formula & symmetry & case & functional & remark & calculated smallest valence-to-conduction band gap at the same k-point [eV] & lab value \\
\hline
lead cadmium selenide (Pb$_3$CdSe$_4$) & I4/mmm & at 8 GPa & M06-SX & - & 0.194 & - \\
N$_3$PPt$_2$ & P2$_1$ & - & r2SCAN meta-GGA & - & 0.581 & - \\
As$_2$Ba$_3$Be$_3$H$_3$P & R3 & - & HSE06 hybrid DFT & - & 2.675 & - \\
BaLa2O4 & Cmcm & +1.5% uniaxial strain along [100] & GW (G0W0@r2SCAN) & - & 3.957 & - \\
strontium titanium tin oxide (Sr$_2$TiSnO$_6$) & Fm$\bar{3}$m & - & DFT (PBEsol) & - & 3.256 & - \\
Mg$_3$SSe$_2$TeZn & Amm2 & on the lattice of Cd3ZnSTeSe2 & HSE06 hybrid DFT & - & 1.730 & - \\
calcium titanate-type Al$_2$MgO$_4$ & - & +3.6% biaxial strain in the (001) plane & HSE06 hybrid DFT & - & 6.411 & - \\
B$_3$FO$_9$Sr$_5$ & Cm & on the lattice of Ca5B3O9F & mBJ & - & 6.978 & - \\
Hg$_2$Se$_3$TeZn$_2$ & C2 & - & vdW-DF-C09 & doubtful: the gap is so narrow that the bands may be crossed or inverted & 0.121 & - \\
cubic BaO$_3$Ti & Pm$\bar{3}$m & at 8 GPa & B3LYP & - & 3.686 & BaO3Ti (Pm-3m) at ambient pressure: band gap = 3.41 eV (thermal gap from high-temperature equilibrium conductivity (above 600 C), conductivity minimum vs PO2) \\
SrCu2O2 & I41/amd & - & DD-r2SCANH & - & 3.496 & band gap = 3.3 eV (tetragonal, direct) \\
AgFPbSe & P4/nmm & +1% biaxial strain in the (001) plane & DFT (PBEsol) & - & 1.498 & - \\
Ag$_2$Al$_2$S$_3$Te & C2 & - & evGW0@r2SCAN & - & 2.916 & - \\
vanadium tin iridium sulfide (VSnIrS$_6$) & Cm & - & N12-SX & - & 1.027 & - \\
uranium lanthanum oxide (ULa$_2$O$_6$) & P$\bar{3}$m1 & - & DD-RSH-CAM & - & 4.601 & - \\
magnesium cadmium zinc oxide (Mg$_2$CdZn$_4$O$_7$) & R3m & -4.5% uniaxial strain along [0001], other dimensions held & DFT (PBEsol) & - & 0.535 & - \\